HfTiN$_{2}$(010) surface (space group Pmmn), 8.7 Å thick layer / PBEsol / density of states within about 0.2 eV of the Fermi energy 0.419 states/eV per atom
HfSTe (space group P3m1), 2D slab, thickness of 4 layers / LDA / density of states within about 0.2 eV of the Fermi energy 0.238 states/eV per atom
W$_{4}$GaS$_{8}$(001) surface (space group F$\bar{4}$3m), 14.7 Å thick layer / PBE / density of states within about 0.2 eV of the Fermi energy 0.479 states/eV per atom
TaPtAl$_{2}$ (space group Pmc2$_{1}$) / r²SCAN / density of states within about 0.2 eV of the Fermi energy 0.457 states/eV per atom
HfWO$_{4}$(010) surface (space group Cmmm), 3.5 Å thick layer / r²SCAN / density of states within about 0.2 eV of the Fermi energy 0.388 states/eV per atom
NbNiSi(110) surface (space group F$\bar{4}$3m), 5.9 Å thick layer / LDA / density of states within about 0.2 eV of the Fermi energy 0.583 states/eV per atom
WMoN2 (space group Pmm2), (110) surface, 5.0 Å film / PBEsol / density of states within about 0.2 eV of the Fermi energy 0.541 states/eV per atom
MnP-type molybdenum monoarsenide(001) surface, 6.4 Å thick layer / PW91 / density of states within about 0.2 eV of the Fermi energy 0.999 states/eV per atom
theta-Al$_{2}$Cu(101) surface (space group I4/mcm), 9.4 Å thick layer / optB88-vdW / density of states within about 0.2 eV of the Fermi energy 0.400 states/eV per atom
TaWO4 (space group Cmmm) / PBE / density of states within about 0.2 eV of the Fermi energy 0.432 states/eV per atom
RhCo (space group P$\bar{6}$m2) / PBE (remark: doubtful) / density of states within about 0.2 eV of the Fermi energy 1.026 states/eV per atom
Ti$_{3}$Nb$_{2}$N$_{5}$(001) surface (space group Immm), 7.6 Å thick layer / PBEsol / density of states within about 0.2 eV of the Fermi energy 0.507 states/eV per atom
Fe$_{3}$Co$_{2}$, (0001)-oriented slab, approx. thickness: 8 Å, orientation: {111} (parent cubic basis) / PW91 / density of states within about 0.2 eV of the Fermi energy 0.879 states/eV per atom / spin polarization ratio near the Fermi energy -60.77 % / maximum site-projected spin moment 2.636 μ_B
Ag (space group Fm-3m), (110) surface, 11.7 Å film / LDA / density of states within about 0.2 eV of the Fermi energy 0.336 states/eV per atom
Pb$_{2}$Sn$_{2}$S$_{3}$Se$_{3}$ (space group C2/m), 2D slab, 1-layer / LDA / density of states within about 0.2 eV of the Fermi energy 0.583 states/eV per atom
PtNiGe$_{2}$(010) surface (space group Pmc2$_{1}$), 18.2 Å thick layer / PBE / density of states within about 0.2 eV of the Fermi energy 0.448 states/eV per atom
HfN (space group P63/mmc), (10-10) surface, 8.2 Å film / vdW-DF2 / density of states within about 0.2 eV of the Fermi energy 0.342 states/eV per atom
RuO2 (space group Pa-3), (001) surface, 4.8 Å film / RPBE / density of states within about 0.2 eV of the Fermi energy 0.572 states/eV per atom
vulcanite (copper(II) telluride) (space group Pmmn), 2D slab, thickness of 3 layers / PBE+D3 / density of states within about 0.2 eV of the Fermi energy 0.385 states/eV per atom
WMoGeSi$_{3}$(010) surface (space group Amm2), 6.9 Å thick layer / PBE / density of states within about 0.2 eV of the Fermi energy 0.668 states/eV per atom
PbSnNF (space group Pmm2) / rev-vdW-DF2 / density of states within about 0.2 eV of the Fermi energy 0.211 states/eV per atom / mean carrier speed at the Fermi energy 4.200 10⁵ m/s
ScBC, (11$\bar{2}$0)-oriented slab, film thickness ~7 Å / optB88-vdW / density of states within about 0.2 eV of the Fermi energy 0.431 states/eV per atom
AuCu3-type ScIn$_{3}$(111) surface, 7.7 Å thick layer / revPBE / density of states within about 0.2 eV of the Fermi energy 0.673 states/eV per atom
CsFe2As2 (space group I4/mmm), (101) surface, 7.2 Å film / PBE / density of states within about 0.2 eV of the Fermi energy 0.760 states/eV per atom / spin polarization ratio near the Fermi energy -46.16 % / maximum site-projected spin moment 2.220 μ_B
palladium ditelluride (PdTe$_{2}$), (10$\bar{1}$0)-oriented slab, film thickness ~11 Å / PBE (remark: doubtful) / density of states within about 0.2 eV of the Fermi energy 0.323 states/eV per atom
Ni$_{2}$GeSi(010) surface (space group P2$_{1}$/m), 6.7 Å thick layer / LDA / density of states within about 0.2 eV of the Fermi energy 0.394 states/eV per atom
Na$_{3}$Pb$_{2}$(110) surface (space group C2/m), 15.2 Å thick layer / PBE (remark: doubtful) / density of states within about 0.2 eV of the Fermi energy 0.495 states/eV per atom
L12 TiPd3 (space group Pm-3m), (111) surface, 8.9 Å film / PBEsol / density of states within about 0.2 eV of the Fermi energy 0.463 states/eV per atom
InPb(11$\bar{2}$0) surface (space group R$\bar{3}$m), 10.5 Å thick layer / PBE / density of states within about 0.2 eV of the Fermi energy 0.503 states/eV per atom
Li$_{2}$AuP(0001) surface (space group P6$_{3}$/mmc), 15.6 Å thick layer / PBEsol / density of states within about 0.2 eV of the Fermi energy 0.075 states/eV per atom
TaWN2 (space group P-6m2), (11-20) surface, 5.8 Å film / PBE / density of states within about 0.2 eV of the Fermi energy 0.603 states/eV per atom
molybdenum digermanide (MoGe$_{2}$) (space group Pnma), (001) face, 4.3 Å thick layer / PBEsol / density of states within about 0.2 eV of the Fermi energy 0.804 states/eV per atom